{"formula": "Ti(0001)/NaF(110) interface", "xc": "r2SCAN+rVV10", "remark": "this method failed a lab check: a work of adhesion's change between two substrates", "work of separation [J m⁻²]": 1.36, "work of adhesion (capped at twice the metal surface energy) [J m⁻²]": 1.36, "contact angle θ [degrees]": 116}
{"formula": "Co2Si(101)/YSi(111) interface", "xc": "r2SCAN+rVV10", "work of separation [J m⁻²]": 3.40, "shortest nearest-neighbor distance across the interface [Å]": 2.13, "Φ(Co2Si) − Φ(YSi) [eV]": 1.34}
{"formula": "MgGeP2(100)/InN(10-10) interface", "xc": "r2SCAN+rVV10", "work of separation [J m⁻²]": 1.54, "shortest nearest-neighbor distance across the interface [Å]": 1.72, "interface dipole [eV]": 0.73}
{"formula": "ThCu2P2(0001)/tetragonal BaTiO3(100) interface", "xc": "r2SCAN+rVV10", "work of separation [J m⁻²]": 0.91, "shortest nearest-neighbor distance across the interface [Å]": 2.04, "interface dipole [eV]": 0.10}
{"formula": "Fd-3m Bi2Ir2O7(100) on Fm-3m LaSb(100)", "xc": "r2SCAN+rVV10", "work of separation [J m⁻²]": 2.14, "shortest nearest-neighbor distance across the interface [Å]": 2.19, "Φ(Bi2Ir2O7) − Φ(LaSb) [eV]": 1.01}
{"formula": "F-43m GaAs(110) on P42/mnm SnO2(100)", "xc": "r2SCAN+rVV10", "work of separation [J m⁻²]": 0.86, "shortest nearest-neighbor distance across the interface [Å]": 1.87, "interface dipole [eV]": -0.91}
{"formula": "PdCoO2(0001)/CaO(100) interface", "xc": "r2SCAN+rVV10", "remark": "this method failed a lab check: work of separation", "work of separation [J m⁻²]": 1.61}
{"formula": "Re(10-10)/BaTe3(100) interface", "xc": "r2SCAN+rVV10", "remark": "this method failed a lab check: work of separation", "work of separation [J m⁻²]": 2.26}
{"formula": "Ni3C(11-23)/CaAg(010) interface", "xc": "r2SCAN+rVV10", "work of separation [J m⁻²]": 2.50, "shortest nearest-neighbor distance across the interface [Å]": 2.20, "Φ(Ni3C) − Φ(CaAg) [eV]": 2.59}
{"formula": "cubic GaN(110)/cubic GeTe(100) interface", "xc": "r2SCAN+rVV10", "work of separation [J m⁻²]": 1.02, "shortest nearest-neighbor distance across the interface [Å]": 1.97, "interface dipole [eV]": 0.03}
{"formula": "CsPbF3(100)/Ca4Sb2O(001) interface", "xc": "r2SCAN+rVV10", "work of separation [J m⁻²]": 0.83, "shortest nearest-neighbor distance across the interface [Å]": 2.29, "interface dipole [eV]": -2.93}
{"formula": "Hf3Si2(111)/Ag3Sn(001) interface", "xc": "r2SCAN+rVV10", "work of separation [J m⁻²]": 2.63, "shortest nearest-neighbor distance across the interface [Å]": 2.74, "Φ(Hf3Si2) − Φ(Ag3Sn) [eV]": -0.46}
{"formula": "Mo(110)/Si-terminated CoSi(111) interface", "xc": "r2SCAN+rVV10", "work of separation [J m⁻²]": 4.62, "work of adhesion (capped at twice the metal surface energy) [J m⁻²]": 4.62, "contact angle θ [degrees]": 68, "interfacial spacing d [Å]": 1.64}
{"formula": "Nb3Te(100)/AlGa3N4(010) [wurtzite (11-20)] interface", "xc": "r2SCAN+rVV10", "remark": "this method failed a lab check: work of separation", "work of separation [J m⁻²]": 2.91}
{"formula": "HoAs(100)/Fe(100) interface", "xc": "r2SCAN+rVV10", "work of separation [J m⁻²]": 2.30, "shortest nearest-neighbor distance across the interface [Å]": 2.63, "Φ(HoAs) − Φ(Fe) [eV]": 0.20}
{"formula": "SrCO3(001)/hexagonal MoTe2(0001) interface", "xc": "r2SCAN+rVV10", "work of separation [J m⁻²]": 0.30, "shortest nearest-neighbor distance across the interface [Å]": 3.21, "interface dipole [eV]": -0.39}
{"formula": "LuTaO4(11-1)/SrTe(100) interface", "xc": "r2SCAN+rVV10", "work of separation [J m⁻²]": 0.56, "shortest nearest-neighbor distance across the interface [Å]": 2.47, "interface dipole [eV]": 0.44}
{"formula": "Os(0001)/Ni2Si(100) interface", "xc": "r2SCAN+rVV10", "work of separation [J m⁻²]": 4.37, "work of adhesion (capped at twice the metal surface energy) [J m⁻²]": 4.37, "contact angle θ [degrees]": 79, "interfacial spacing d [Å]": 1.92}
{"formula": "RuAl(110) on BN(110) (zinc blende structure)", "xc": "r2SCAN+rVV10", "remark": "this method failed its lab check", "work of separation [J m⁻²]": 2.06, "work of adhesion (capped at twice the metal surface energy) [J m⁻²]": 2.06, "contact angle θ [degrees]": 104}
{"formula": "LiRhO2(10-14)/InGaAs2(001) [zincblende (100)] interface", "xc": "r2SCAN+rVV10", "work of separation [J m⁻²]": 1.37, "shortest nearest-neighbor distance across the interface [Å]": 1.92, "interface dipole [eV]": -0.76}
{"formula": "TiSe2 in bilayer form", "xc": "r2SCAN+rVV10", "remark": "this method failed a lab check: work of separation", "work of separation [J m⁻²]": 0.332}
{"formula": "CrB4(100)/CuAl(001) interface", "xc": "r2SCAN+rVV10", "work of separation [J m⁻²]": 4.42, "shortest nearest-neighbor distance across the interface [Å]": 2.06, "Φ(CrB4) − Φ(CuAl) [eV]": -0.63}
{"formula": "InOF(011)/Na2HgO2(001) interface", "xc": "r2SCAN+rVV10", "work of separation [J m⁻²]": 0.64, "shortest nearest-neighbor distance across the interface [Å]": 2.18, "interface dipole [eV]": 2.02}
{"formula": "YB12(110)/ZnPdF6(01-12) interface", "xc": "r2SCAN+rVV10", "remark": "this method failed a lab check: work of separation", "work of separation [J m⁻²]": 4.29}